DFT results

AcSbSe3 (P2_1/c, monoclinic) | r²SCANh | ε∞: 7.85 | lowest optical phonon frequency ω_opt(Γ): 39 cm⁻¹ | ω_max(Γ) with LO–TO splitting: 238 cm⁻¹
Ba2VWO6 (Fm-3m) | HSE06, on the structure from r²SCAN+U | ε∞: 6.51
sodium lithium lutetium oxide Na3Li3Lu4O9 (P2/m, monoclinic) | HSE06 | ε∞: 3.20 | lowest optical phonon frequency ω_opt(Γ): 12 cm⁻¹ | ω_max(Γ) with LO–TO splitting: 785 cm⁻¹
magnesium tantalum tungsten oxide Mg4Ta2WO12 (R-3, rhombohedral) | r2SCAN | ε∞: 4.45 | lowest optical phonon frequency ω_opt(Γ): 128 cm⁻¹ | ω_max(Γ) with LO–TO splitting: 876 cm⁻¹
ScAl14N15 (Cmc21) | r2SCAN | ε∞: 4.37 | lowest optical phonon frequency ω_opt(Γ): 85 cm⁻¹ | ω_max(Γ) with LO–TO splitting: 916 cm⁻¹ | average polar-mode frequency ⟨ω⟩: 603 cm⁻¹
NaBi3S5 (C2/c) | r2SCAN | ε∞: 9.84
copper tantalum oxide Cu3Ta7O19 (P6_3/m, hexagonal) | r²SCANh | ε∞: 5.51 | lowest optical phonon frequency ω_opt(Γ): 39 cm⁻¹ | ω_max(Γ) with LO–TO splitting: 1016 cm⁻¹
vanadium tungsten oxide V2WO8 (Pmmn, orthorhombic) | r2SCAN | ε∞: 5.55